Simulation summary

Q: What does OFR2 give for Sn substituting for Ga in Zr4ZnGa in I422 (1 in 4)?
A: The density of states within about 0.4 eV of the Fermi level is 1.216 states/eV per atom.

Task: estimate the HSE06 result for the (101) surface of Hf5RhSb2 in I4/mcm (12.2 Å film).
Answer: computed band gap 0.00 eV

Q: What does PBEsol give for Cd1 Mg1 S2 in #8?
A: The bulk modulus is 60 GPa.

Task: estimate the BEEF-vdW result for a neutral V_Co center in Co1 P1 Ta4 in #124 (24-atom cell).
Answer: density of states within about 0.4 eV of the Fermi level 0.822 states/eV per atom

Task: estimate the r2SCAN+D3(BJ)+SOC result for Ba4 Ge1 Si1 in #166 (remark: doubtful: it includes the strain energy of another functional's geometry).
Answer: formation energy -0.52 eV/atom

Q: What does HISS give for the In3 Pt2 Y2(001) surface in #12 (13.6 Å film)?
A: The density of states within about 0.2 eV of the Fermi level is 0.438 states/eV per atom.

Q: What does HISS give for the Ag1 La1 S1 Sr1 Te2(010) surface in #63 (21.6 Å film)?
A: The computed band gap is 2.04 eV.

Task: estimate the PBEsol result for a P_Sb center in half-Heusler ThRhSb (1 in 8).
Answer: computed widest gap near the Fermi level 0.666 eV and computed gap between filled and empty levels 0.666 eV

Task: estimate the PET-OMAD-S (machine-learned potential) result for a Se_Cl center in a sheet of Cl4 O1 Ru1 Tl1 (1 in 16).
Answer: substitution energy 1.06 eV

Task: estimate the r2SCAN+rVV10 result for epsilon-titanium monoxide.
Answer: density of states within about 0.4 eV of the Fermi level 0.177 states/eV per atom

Task: estimate the r2SCAN result for As2 Fe1 Nb6 in #189.
Answer: volume 16.5 Å³/atom

Task: estimate the HSE06 result for Cu1 Ni1 Si1 Sr1 in #187.
Answer: density of states within about 0.4 eV of the Fermi level 0.391 states/eV per atom

Task: estimate the r2SCAN result for the (10-11) surface of Mn3Sn2 in R-3m (8.9 Å film) (remark: not the ground state).
Answer: computed band gap 0.00 eV

Q: What does GW (G0W0 from r2SCAN) give for a 2D sheet of Hf1 I6 Na2 in #148 (1 layer)?
A: The computed smallest direct gap is 5.192 eV.

Task: estimate the PBE0 result for a Gd_Pb center in scrutinyite (lead(IV) oxide) (1 in 8).
Answer: computed widest gap near the Fermi level 1.060 eV, computed gap between filled and empty levels 1.060 eV, net spin moment of the cell 6 μB and largest spin moment on one atom 6.897 μB
In the lab, undoped PbO2 (β, P42/mnm) shows an optical gap of 1.7 eV.

Q: What does PET-OMat-S (machine-learned potential) give for an As_Sn center in Ir1 Nb6 Sn1 in #200 (1 in 4)?
A: The substitution energy is -0.87 eV.

Task: estimate the PBEsol result for a Pb_Na center in As2 Cu2 K3 Na1 in #6 (1 in 4) (remark: doubtful).
Answer: substitution energy 1.10 eV

Q: What does r2SCAN give for a neutral Xe_i center in Pt1 Sr2 Zn7 in #115 (30-atom cell, from the pure elements)?
A: The formation energy is 6.46 eV.

Task: estimate the r2SCAN result for the Ta8 W1(100) surface in #139 (19.6 Å film).
Answer: work function 3.79 eV

Q: What does r2SCAN+rVV10 give for the Ga2 Ni2 Sr1(001) surface in #70 (9.4 Å film)?
A: The surface energy is 1.65 J/m2.

Q: What does HSE06 give for K substituting for Ba in BaPtBi in P-6m2 (1 in 8)?
A: The density of states within about 0.4 eV of the Fermi level is 0.526 states/eV per atom.

Q: What does HISS give for the Al3 In2 P4 Sb1(010) surface in #8 (6.1 Å film)?
A: The computed band gap is 1.31 eV.

Q: What does PBEsol give for the Cu1 Fe1 Pd3(100) surface in #63 (5.8 Å film)?
A: The surface energy is 2.00 J/m2.

Q: What does PBEsol give for a neutral Fe_i center in Fe1 Mn2 S4 in #8 (28-atom cell, from the pure elements)?
A: The formation energy is 0.55 eV.

Task: estimate the PBEsol result for the (100) surface of Pu2Pt2In in P4/mbm (3.8 Å film) (remark: not the ground state).
Answer: net magnetic moment 2.28 μB/atom

Q: What does PBEsol give for Al1 Co6 Fe5 in #12?
A: The density of states within about 0.4 eV of the Fermi level is 0.769 states/eV per atom, the spin polarisation near the Fermi level is -54.65 % and the largest spin moment on one atom is 2.781 μB.

Q: What does MVS give for a Zr_In center in TiAl3-type Pd3In (1 in 8)?
A: The density of states within about 0.4 eV of the Fermi level is 0.398 states/eV per atom.

Q: What does PBEsol give for the (11-20) surface of Cs2K2HgSb2 in R-3m (12.2 Å film)?
A: The surface energy is 0.21 J/m2.

Task: estimate the MACE-MPA-0 (machine-learned potential) result for Al1 Co1 Hg1 Rh1 in #216.
Answer: volume 14.9 Å³/atom

Q: What does r2SCAN give for N substituting for O in Cs2OsO2F4 in I4/mmm (1 in 8)?
A: The computed widest gap near the Fermi level is 1.046 eV and the computed gap between filled and empty levels is 0.606 eV.

Q: What does r2SCAN+D4 give for a neutral In-on-As antisite (site 3 of 6) in In6GaNAs6 in Cm (42-atom cell, from the pure elements)?
A: The formation energy is 2.35 eV.

Q: What does r2SCAN+D3(BJ)-ATM+SOC give for a Sn_Al center (site 3 of 3) in Al6 As5 Sb1 in #115 (1 in 12) (remark: doubtful: it includes the strain energy of another functional's geometry)?
A: The substitution energy is 1.75 eV.